Calculated properties

Within GGA-PBE, Y2ScTaO7 in #65 (remark: without LO-TO splitting) is found to have a highest-frequency Γ mode without LO–TO splitting of 783 cm⁻¹. PbSn4S5 in #139 (biaxial ε∥ = +0.75%, (001) plane) was studied in r²SCAN, where its atomic volume equals 25.2 A^3/atom. Within WC, Tl2Ga2SeTe3 in Cmcm is found to have a calculated E_gap of 0.26 eV. Within GGA-PBEsol, MnPtNi2 in #25 (biaxial ε∥ = -2.4%, (010) plane) is found to have a net magnetization of 1.18 μB/atom. Within GGA-PBE, Rb3Na2Br5 in #139 (under 4 GPa pressure) is found to have an electron effective mass m* of 0.35 mₑ. KTlCl2 in #164 was studied in RPBE, where its electron effective mass m* equals 0.53 mₑ. Within GGA-PBEsol, HfSn2SiO8 in #65 is found to have an atomic volume of 11.1 A^3/atom. Sr2HfPbO6 in #225 was studied in MACE-MPA-0 (machine-learned potential), where its Hill shear modulus equals 74.55 GPa, its Hill-averaged Young's modulus equals 190.7 GPa, its elastic tensor component C11 equals 271.4 GPa, its elastic tensor component C12 equals 79.69 GPa, its elastic tensor component C44 equals 62.98 GPa and its Poisson's ratio (Hill) equals 0.279.